Calculated properties

Task: estimate the PBEsol ΔSCF on r2SCAN geometries result for an O atom (bonded to 3 Al at 1.80 to 1.82 Å; 5.2 Å from the defect's centre; 3.8 Å into the amorphous Al2O3 from the electrode's outer plane) at an O vacancy (2.0 Å into the amorphous Al2O3 from the electrode's outer plane) in a stack of amorphous Al2O3 between TaN(001) electrodes with 4.8 more O per nm² (remark: atoms' shifts narrowly missed their lab check; one small model of the interface; the stack has a lower, rebuilt form; includes a wider rearrangement of the stack).
Answer: core-level O 1s binding-energy shift (relative to the same atom without the defect) 0.04 eV, initial-state part of the O 1s shift (relative to the same atom without the defect) 0.06 eV and final-state (screening) part of the O 1s shift (relative to the same atom without the defect) -0.02 eV

Task: estimate the HSE06 ΔSCF result for an O atom (bonded to 1 Si at 1.69 Å and 2 Hf at 1.99 to 2.32 Å; 2.0 Å from the defect's centre; 0.3 Å into the amorphous SiO2 from the SiO2/HfO2 interface nearest the channel's upper face) at an O vacancy (charge 0; 0.5 Å into the amorphous SiO2 from the SiO2/HfO2 interface nearest the channel's upper face) in a stack of HfO2/SiO2 on Si(001) (remark: atoms' shifts narrowly missed their lab check; one small model of the interface; a final state kept from drawing electrons into an empty level).
Answer: core-level O 1s binding-energy shift (relative to the same atom without the defect) 0.47 eV

Q: What does r2SCAN ΔSCF give for an O atom (of a hydroxyl; neighbours Zn at 1.97 Å (which has 4 O), Zn at 2.07 Å (4 O), Zn at 2.08 Å (4 O); H at 0.973 Å; 0.97 Å from the defect) at interstitial H (charge +1; as a hydroxyl; nearest metals Zn at 2.5 Å, Zn at 2.5 Å, Zn at 2.5 Å, Zn at 2.8 Å and Zn at 2.8 Å) in amorphous gallium zinc oxide with an atomic Ga:Zn ratio of 1:2 (remark: a learned potential made the glass; without the cell's charged background, about 0.2 eV higher per unit of positive charge)?
A: The core-level O 1s binding-energy shift (relative to its element's mean in the defect-free film) is 2.31 eV.

Q: What does PBEsol ΔSCF on r2SCAN+rVV10 geometries give for an O atom (bonded to 2 Si of the surface; O-surface Si 1.63 to 1.71 Å) of reacted RuO4 (split into ORu (on Si) and 3 × O (on Si)) on Si(100)-(2×1) with one NH2 and one H coadsorbed on each dimer in a non-alternating arrangement along the row (surface coverage 0.85 nm⁻²) (remark: not checked against measurements; other products may be lower)?
A: The core-level O 1s binding-energy shift (relative to O bonded to Ru in gaseous RuO4) is -4.37 eV.

Task: estimate the HSE06 ΔSCF on r2SCAN+rVV10 geometries result for an O atom (in C4H10AlO; bonded to C and Al, and to La of the surface; accepting 2 H bonds from O) of the adsorbed product of the step O-H* + AlMe2(OiPr) → O-AlMe(OiPr)* + CH4 on La2O3(0001) (hexagonal, hydroxylated, 10.0 OH/nm²) (surface coverage 0.83 nm⁻²) (remark: its lab check passed, but had no case like this; one of several forms of this termination; the surface is metastable, as it has a lower form; the substrate's O line converged slowly; the product may have lower forms; a little less sure, as it converged slowly).
Answer: core-level O 1s binding-energy shift (relative to the substrate's own line) 2.99 eV

Q: What does LAK ΔSCF on r2SCAN geometries give for an O atom (bonded to 1 Mg at 2.06 Å and 3 Zr at 2.10 to 2.30 Å; bonded to the added Mg; 4.4 Å into the monoclinic ZrO2(010) from the electrode's outer plane) at Mg on Zr's site (3.2 Å into the monoclinic ZrO2(010) from the electrode's outer plane) in a stack of monoclinic ZrO2(010) between TiN(001) electrodes with 5.5 more O per nm² (remark: atoms' shifts narrowly missed their lab check; one small model of the interface; includes a wider rearrangement of the stack)?
A: The core-level O 1s binding-energy shift (relative to the same atom without the defect) is -0.16 eV.

Task: estimate the r2SCAN ΔSCF result for an O atom (neighbours In at 2.07 Å (which has 5 O), In at 2.13 Å (6 O), In at 2.14 Å (5 O)) in amorphous In-Ga oxide (In:Ga = 3:1) (defect-free, quenched sample 8) (remark: not checked against measurements; a learned potential made the glass).
Answer: core-level O 1s binding-energy shift (relative to its element's mean in the defect-free film) -0.26 eV

Task: estimate the r2SCAN ΔSCF on r2SCAN+rVV10 geometries result for an O atom (in CO; bonded to C, and to 3 Ti of the surface) of the adsorbed product of the step CoCp(CO)2 → Co(C5H5)(CO)* + CO* on pristine Ti(0001) (surface coverage 0.84 nm⁻²) (remark: not checked against measurements; the product may have lower forms).
Answer: core-level O 1s binding-energy shift (relative to O bonded to C in gaseous CoCp(CO)2, after adding the adsorbate-free surface's work function) -2.08 eV, initial-state part of the O 1s shift (relative to O bonded to C in gaseous CoCp(CO)2, after adding the adsorbate-free surface's work function) 0.94 eV and final-state (screening) part of the O 1s shift (relative to O bonded to C in gaseous CoCp(CO)2, after adding the adsorbate-free surface's work function) -3.02 eV

Task: estimate the PBEsol ΔSCF on r2SCAN geometries result for an O atom (bonded to 2 Hf at 2.01 to 2.02 Å and 1 Ti at 2.11 Å; 2.9 Å from the defect's centre; 2.1 Å into the monoclinic HfO2(001) from the electrode's outer plane) at interstitial B (0.6 Å outside the electrode's outer plane) in a stack of monoclinic HfO2(001) sandwiched between Ti3AlC(001) electrodes (remark: atoms' shifts narrowly missed their lab check; one small model of the interface; the stack's own moments are left out).
Answer: core-level O 1s binding-energy shift (relative to the same atom without the defect) -0.27 eV, initial-state part of the O 1s shift (relative to the same atom without the defect) -0.31 eV and final-state (screening) part of the O 1s shift (relative to the same atom without the defect) 0.04 eV

Task: estimate the HSE06 ΔSCF on r2SCAN geometries result for an O atom (neighbours Ga at 1.81 Å (which has 3 O), Zn at 1.89 Å (4 O), Ga at 2.00 Å (5 O); 2.78 Å from the defect) at an O vacancy holding one H (charge +1; as H on metal; the missing O was bonded to 3 Ga; nearest metals Ga at 1.6 Å, Ga at 2.0 Å, Ga at 3.0 Å, Ga at 3.1 Å and Zn at 3.3 Å) in amorphous gallium zinc oxide with an atomic Ga:Zn ratio of 5:1 (remark: not checked against measurements; a learned potential made the glass; includes a lasting rearrangement of the glass; without the cell's charged background, about 0.2 eV higher per unit of positive charge).
Answer: core-level O 1s binding-energy shift (relative to its element's mean in the defect-free film) -0.62 eV

Task: estimate the PBEsol ΔSCF on r2SCAN geometries result for F on O's site next to Sr on La's site in rhombohedral LaAlO3 (space group R-3c) (charge 0, atom: O with 2 Al at 1.89 Å, 3 La at 2.57 to 2.76 Å and 1 Sr at 2.61 Å, 2.6 Å from the defect) (remark: such values missed their lab check).
Answer: core-level O 1s binding-energy shift (relative to the perfect crystal) -0.08 eV

Task: estimate the HSE06 ΔSCF on r2SCAN+rVV10 geometries result for an O atom (bonded to C, and to 2 Ga of the surface) of intact adsorbed acetic acid on bare β-Ga2O3(010) (coverage 0.73 per nm²) (remark: not checked against measurements; the surface is metastable, as it has a lower form; at best metastable, as a reacted form is lower; a bond of the surface opens).
Answer: core-level O 1s binding-energy shift (relative to O bonded to C in gaseous AcOH) -0.91 eV

Task: estimate the r2SCAN ΔSCF result for an O atom (neighbours Ga at 1.85 Å (which has 4 O), In at 2.10 Å (5 O), In at 2.18 Å (6 O); 3.98 Å from the defect) at an O vacancy (charge +2; the missing O was bonded to 3 Ga; nearest metals Ga at 2.0 Å, Ga at 2.2 Å, Ga at 2.3 Å, Ga at 3.2 Å and In at 3.5 Å) in amorphous indium gallium oxide with an atomic In:Ga ratio of 1:1 (remark: not checked against measurements; a learned potential made the glass; without the cell's charged background, about 0.2 eV higher per unit of positive charge).
Answer: core-level O 1s binding-energy shift (relative to its element's mean in the defect-free film) -0.15 eV

Q: What does r2SCAN ΔSCF give for an O atom (of a hydroxyl; neighbours Zn at 2.02 Å (which has 4 O), Zn at 2.10 Å (4 O), Zn at 2.10 Å (4 O); H at 0.968 Å; 0.97 Å from the defect) at an O vacancy holding two H (charge +2; as one H on metal and a hydroxyl; the missing O was bonded to 1 Ga and 3 Zn; nearest metals Ga at 1.8 Å, Zn at 1.9 Å, Zn at 2.5 Å, Ga at 3.2 Å and Zn at 3.2 Å) in amorphous gallium zinc oxide with an atomic Ga:Zn ratio of 1:5 (remark: a learned potential made the glass; without the cell's charged background, about 0.2 eV higher per unit of positive charge)?
A: The core-level O 1s binding-energy shift (relative to its element's mean in the defect-free film) is 2.13 eV.

Task: estimate the r2SCAN ΔSCF result for an O atom (of a hydroxyl; neighbours Zn at 2.05 Å (which has 4 O), In at 2.16 Å (4 O); H at 0.968 Å; 0.97 Å from the defect) at interstitial H (charge -1; as a hydroxyl; nearest metals Zn at 2.4 Å, Zn at 2.5 Å, In at 2.6 Å, Ga at 2.9 Å and Ga at 3.3 Å) in amorphous phase of In-Ga-Zn-O with 2:3:1 cation stoichiometry (remark: a learned potential made the glass; metals trap two of the electrons, and in HSE06 such forms are almost never as stable as charge +1; includes a lasting rearrangement of the glass; without the cell's charged background, about 0.2 eV higher per unit of positive charge).
Answer: core-level O 1s binding-energy shift (relative to its element's mean in the defect-free film) 0.52 eV

Task: estimate the r2SCAN ΔSCF on HSE06 geometries result for an O atom (bonded to 1 H at 0.96 Å and 2 Hf at 2.13 to 2.18 Å; bonded to the added H; 2.3 Å into the amorphous HfO2 from the interface) at an O vacancy with added H (charge +1; 1.7 Å into the amorphous HfO2 from the interface) in a stack of HfO2/Si(001) (remark: atoms' shifts narrowly missed their lab check; one small model of the interface; atoms move off their sites; the passivant doesn't stay bonded at the defect).
Answer: core-level O 1s binding-energy shift (relative to the same atom without the defect) 2.43 eV

Task: estimate the PBEsol ΔSCF on HSE06 geometries result for an O atom (bonded to 3 Al at 1.77 to 1.94 Å; 5.1 Å from the defect's centre; 2.7 Å into the amorphous Al2O3 from the interface) at an O vacancy (charge 0; 4.3 Å into the amorphous Al2O3 from the interface) in a stack of Al2O3/Si(001) (remark: atoms' shifts narrowly missed their lab check; one small model of the interface).
Answer: core-level O 1s binding-energy shift (relative to the same atom without the defect) 0.02 eV, initial-state part of the O 1s shift (relative to the same atom without the defect) 0.02 eV and final-state (screening) part of the O 1s shift (relative to the same atom without the defect) 0.00 eV

Q: What does HSE06 ΔSCF on r2SCAN geometries give for an O atom (neighbours Zn at 1.96 Å (which has 4 O), In at 2.12 Å (6 O), In at 2.22 Å (6 O), In at 2.32 Å (5 O); 2.15 Å from the defect) at an O vacancy (charge 0; the missing O was bonded to 3 In and 1 Zn; nearest metals In at 1.8 Å, Zn at 2.1 Å, In at 2.3 Å, In at 2.3 Å and Ga at 3.3 Å) in amorphous phase of In-Ga-Zn-O with 2:1:1 cation stoichiometry (remark: not checked against measurements; a learned potential made the glass)?
A: The core-level O 1s binding-energy shift (relative to its element's mean in the defect-free film) is -0.46 eV.

Q: What does HSE06 ΔSCF give for an O atom (bonded to 3 Ga at 1.84 to 1.96 Å; 5.1 Å into the β-Ga2O3 from the interface) in a stack of a-SiO2/β-Ga2O3(001) (remark: atoms' shifts narrowly missed their lab check; one small model of the interface)?
A: The core-level O 1s binding-energy shift (relative to the mean line inside the β-Ga2O3) is 0.00 eV.

Task: estimate the LAK ΔSCF on r2SCAN geometries result for an O atom (neighbours Ga at 1.88 Å (which has 4 O), Ga at 1.98 Å (4 O), Zn at 2.10 Å (4 O), In at 2.18 Å (5 O); 2.41 Å from the defect) at an O vacancy holding one H (charge +1; as H on metal; the missing O was bonded to 2 In, 1 Ga and 1 Zn; nearest metals Ga at 1.6 Å, Zn at 2.1 Å, In at 2.4 Å, In at 2.5 Å and Ga at 3.2 Å) in amorphous phase of In-Ga-Zn-O with 4:1:1 cation stoichiometry (remark: not checked against measurements; a learned potential made the glass; without the cell's charged background, about 0.2 eV higher per unit of positive charge).
Answer: core-level O 1s binding-energy shift (relative to its element's mean in the defect-free film) 1.22 eV

Q: What does r2SCAN ΔSCF give for an O atom (bonded to 3 Hf at 2.07 to 2.16 Å; 4.0 Å from the defect's centre; 4.4 Å into the monoclinic HfO2(010) from the electrode's outer plane) at C on O's site (1.4 Å outside the electrode's outer plane) in a stack of monoclinic HfO2(010) sandwiched between W(110) electrodes (remark: atoms' shifts narrowly missed their lab check; one small model of the interface; atoms move off their sites; the shift's zero is unsure by a few tenths of an eV)?
A: The core-level O 1s binding-energy shift (relative to the mean line 3 to 5.5 Å from the metal in the monoclinic HfO2(010) without the defect) is -0.10 eV.

Q: What does HSE06 ΔSCF give for an O atom (bonded to 2 Si at 1.64 to 1.66 Å with an angle of 137°; 1.7 Å from the defect's centre; 1.9 Å into the amorphous SiO2 from the interface) at a Si dangling bond (backed by two O and one Si) (charge 0; spin moment 1 μB; 1.4 Å into the amorphous SiO2 from the interface) in a stack of SiO2/Si(111) (remark: atoms' shifts narrowly missed their lab check; one small model of the interface; the mean of any spin-split line)?
A: The core-level O 1s binding-energy shift (relative to the same atom without the defect) is -0.17 eV.

Q: What does r2SCAN ΔSCF on r2SCAN+rVV10 geometries give for an O atom (in OH; bonded to H, and to Si of the surface) of reacted H2O2 (split into OH (on Ge and Si) and OH (on Si)) on (100)-oriented Si0.5Ge0.5 with a bare surface (tilted dimers, p(2×2) superstructure) (surface coverage 0.82 nm⁻²) (remark: not checked against measurements; one random arrangement of the alloy; other products may be lower)?
A: The core-level O 1s binding-energy shift (relative to O bonded to H and O in gaseous H2O2) is -3.73 eV, the initial-state part of the O 1s shift (relative to O bonded to H and O in gaseous H2O2) is -0.77 eV and the final-state (screening) part of the O 1s shift (relative to O bonded to H and O in gaseous H2O2) is -2.96 eV.

Q: What does PBEsol ΔSCF on HSE06 geometries give for an O atom (bonded to 3 Al at 1.80 to 1.81 Å; 2.7 Å from the defect's centre; 0.5 Å into the amorphous Al2O3 from the interface) at interstitial H (charge -1; 1.4 Å into the amorphous SiO2 from the interface) in a stack of amorphous Al2O3 on amorphous SiO2 (remark: atoms' shifts narrowly missed their lab check; one small model of the interface)?
A: The core-level O 1s binding-energy shift (relative to the same atom without the defect) is -0.98 eV, the initial-state part of the O 1s shift (relative to the same atom without the defect) is -0.87 eV and the final-state (screening) part of the O 1s shift (relative to the same atom without the defect) is -0.11 eV.